Within r²SCAN+rVV10, tetragonal (P42/nmc) Hf0.5Zr0.5O2 with La on 12.5% of the cation sites and compensating vacancies on 3.12% of the O sites (stress-free, one quasi-random Hf14Zr14La4O62 cell) (remark: the tetragonal cell is distorted, and is tetragonal only on average) is found to have an effective coordination number of O of 3.3 and a mean bond length of O of 2.162 Å.
tetragonal (P42/nmc) Hf0.5Zr0.5O2 with Fe on 18.8% of the cation sites and compensating vacancies on 4.69% of the O sites (stress-free, one quasi-random Hf13Zr13Fe6O61 cell) was studied in r²SCAN+rVV10 (remark: the tetragonal cell is distorted, and is tetragonal only on average), where its effective coordination number of O equals 3.3 and its mean bond length of O equals 2.104 Å.
the nonpolar Pbcn phase of Hf₀.₅Zr₀.₅O₂ with 3.12% cation-site Al and 1.56% anion-site F substitution (stress-free, Zr₁₆Hf₁₅AlO₆₃F SQS supercell, one configuration) was studied in r²SCAN+rVV10, where its effective coordination number of O equals 2.9, its mean bond length of O equals 2.079 Å, its effective coordination number of F equals 2.5 and its mean bond length of F equals 2.176 Å.
polar orthorhombic (Pca21) Hf₀.₅Zr₀.₅O₂ with Ce on 12.5% of the cation sites ((111)-oriented film at +2% biaxial strain, single Hf₁₄Zr₁₄Ce₄O₆₄ special quasirandom structure) was studied in r²SCAN+rVV10, where its effective coordination number of O equals 3.3 and its mean bond length of O equals 2.163 Å.
Within r²SCAN+rVV10, polar orthorhombic (Pca21) Hf0.5Zr0.5O2 with Ga on 6.25% of the cation sites and compensating vacancies on 1.56% of the O sites ((001) film at +1% biaxial strain, one quasi-random Hf15Zr15Ga2O63 cell) is found to have an effective coordination number of O of 3.3 and a mean bond length of O of 2.126 Å.
polar orthorhombic (Pca21) Hf0.5Zr0.5O2 with Eu on 18.8% of the cation sites and compensating vacancies on 4.69% of the O sites (stress-free, one quasi-random Hf13Zr13Eu6O61 cell) was studied in r²SCAN+rVV10 (remark: the polar phase is strongly distorted; a more distorted form of the stress-free polar phase is lower), where its effective coordination number of O equals 3.3 and its mean bond length of O equals 2.152 Å.
P21/c Hf₀.₂₅Zr₀.₇₅O₂ with 6.25% of the cations replaced by Ge (stress-free, Zr₂₃Hf₇Ge₂O₆₄ SQS supercell, one configuration) was studied in r²SCAN+rVV10, where its effective coordination number of O equals 3.3 and its mean bond length of O equals 2.114 Å.
Within r²SCAN+rVV10, polar orthorhombic (Pca21) Hf₀.₅Zr₀.₅O₂ with Ti on 6.25% of the cation sites (lattice-matched to the polar phase's (001) plane under 0% biaxial strain, own minimum-energy orientation, cation disorder from a single Hf₁₅Zr₁₅Ti₂O₆₄ SQS) is found to have an effective coordination number of O of 3.4 and a mean bond length of O of 2.126 Å.